Calculated properties

* baddeleyite-type HfO2, C_i center: DD-RSH-CAM (remark: a lower state may be missing; a charge may not be stable; this method missed its lab check) E(+2/+1) - E_VBM 4.36 eV, E_CBM - E(+2/+1) 2.42 eV, E(+1/0) - E_VBM 4.49 eV, E_CBM - E(+1/0) 2.30 eV
* tetragonal Nb4KO5F (space group P4/mmm, #123), r2SCAN structure: r2SCAN + SOC (ρ₀λ)_a, constant mean free path 24.9 ×10⁻¹⁶ Ω m², c-axis ρ₀λ figure of merit in the constant-mean-free-path approximation 185 ×10⁻¹⁶ Ω m², ρλ product (constant mean free path, from the direction-averaged conductivity) 35.0 ×10⁻¹⁶ Ω m²
* H-terminated Si(111) (one H per surface Si atom), etch step (*Si)3Si• + CHF3(g) → (*Si)3SiF + CHF2(g) (the dangling bond taking F from CHF3), 1.15 nm² cell: transition-state theory on HSE06-D3(BJ)//r2SCAN+rVV10 with a ωB97M-V cluster correction (remark: r2SCAN+rVV10 missed its lab check on barriers; semilocal DFT tends to lower or remove radicals' barriers) log10 of the reaction rate per free site in s⁻¹ from the gas phase at 1 Torr and 25 °C -20.5, log10 of the reaction rate per free site in s⁻¹ from the gas phase at 1 Torr and 250 °C -10.4, log10 of the reaction rate per free site in s⁻¹ from the gas phase at 1 Torr and 600 °C -4.7, decadic logarithm of the barrier-crossing rate constant in s⁻¹ from the adsorbed state at 25 °C -11.9
* aqueous SiH3-Cl + HF2⁻ reaction (Si-Cl bond broken), 3 further explicit waters, etchant at 1 mol/L, an alternative to the lowest path found, associative path: ωB97M-V/SMD//B3LYP-D4 (remark: this method missed its lab check; rough, as a constrained structure stands in for a saddle) free energy of activation ΔG_act (25 °C, max. rise from reactants or any prior minimum) 28.0 kJ mol⁻¹